{"formula": "MgZrCoIn", "sg": "P4/nmm", "xc": "DFT-PBEsol", "N(E) within ~0.4 eV of EF [states/eV per atom]": 0.371, "relative energy E_rel (reference: F4̄3m ordering) [meV/atom]": 103.8}
{"formula": "Ta₅Mn₂", "sg": "C2/m", "xc": "r2SCAN+rVV10", "cell volume per atom [Å^3/atom]": 15.7}
{"formula": "Ag₃NbO₄", "sg": "I4̄2m", "xc": "DFT-r2SCAN", "cell volume per atom [Å^3/atom]": 16.3}
{"formula": "YAu₄Ga", "sg": "Cmmm", "xc": "rMS-RPBEl", "N(E) within ~0.2 eV of EF [states/eV per atom]": 0.448}
{"formula": "C₈H₇BrO₂Ru", "sg": "P1̄", "xc": "HSE06+D3(BJ)", "remark": "doubtful", "harmonic mean of the directional hole effective masses [m0]": 7.765}
{"formula": "MoCo₂Ti", "sg": "I4/mmm", "xc": "MACE-MPA-0 (machine-learned potential)", "Voigt–Reuss–Hill shear modulus [GPa]": 59.19, "E_VRH [GPa]": 161.0, "stiffness matrix element C11 [GPa]": 232.6, "stiffness matrix element C12 [GPa]": 180.3, "stiffness matrix element C13 [GPa]": 147.4, "stiffness matrix element C33 [GPa]": 313.8}
{"formula": "CO₂", "sg": "P4₂/mnm", "case": "P42/mnm symmetry prior to optimization", "xc": "MACE-MPA-0 (machine-learned potential)", "remark": "doubtful: it includes the strain energy of another functional's geometry", "energy difference ΔE with respect to the Pa3̄ phase [meV/atom]": 2.15}
{"formula": "HfWSi₂C₄", "sg": "P3m1", "case": "P3m1 chemical order, 10% hetero-pairs", "xc": "DFT-HSE06", "theoretical band-gap energy [eV]": 0.00}